DFT results

W in Im-3m, Cl–vacancy complex, Cl coordination: 9 W, incl. E_f(vacancy), Cl source: HCl, H2 released / r²SCAN (remark: not checked against measurements) / solution energy (without zero-point energy) 5.49 eV / solution energy (with zero-point energy) 5.48 eV
a-Al2O3 functionalized with OH at 7.2 groups/nm², surface Al atom (bonded to 3 O, and to 2 F of the adsorbate; 0.9 Å below the adsorbate-free surface's top heavy atom) beside reacted XeF2 (split into Xe (with no bond to the surface) and 2 × F (on Al)), areal coverage of 0.90 per square nanometer / r2SCAN ΔSCF on r2SCAN+rVV10 geometries (remark: its lab check passed, but had no case like this; one small patch, and a learned potential made the glass; the surface is metastable, as it has a lower form; other products may be lower) / core-level Al 2p3/2 binding-energy shift (relative to the substrate's own line) 1.09 eV / initial-state part of the Al 2p3/2 shift (relative to the substrate's own line) 0.56 eV / final-state (screening) part of the Al 2p3/2 shift (relative to the substrate's own line) 0.53 eV
NH2/NH-terminated β-Si3N4(0001) with 6.0 NH2 nm⁻² and 6.0 NH nm⁻², surface N atom (bonded to 2 H and Si, and to Al of the adsorbate; donating an H bond to N; level with the adsorbate-free surface's top heavy atom) beside intact adsorbed AlEt3, areal coverage of 0.67 per square nanometer / HSE06 ΔSCF on r2SCAN+rVV10 geometries (remark: its lab check passed, but had no case like this) / core-level N 1s binding energy (from the vacuum level of the adsorbate-free surface, calibrated to one measured line) 402.70 eV / core-level N 1s binding-energy shift (relative to the substrate's own line) 2.26 eV
zinc-blende GaAs in F-43m, Cl on As's site, charge +2, atom: As with 4 Ga at 2.41 to 2.48 Å, 4.1 Å from the defect / PBEsol ΔSCF on r2SCAN geometries (remark: such values missed their lab check; one k-point can split like atoms by about 0.3 eV) / core-level As 3d binding-energy shift (relative to the perfect crystal) 0.50 eV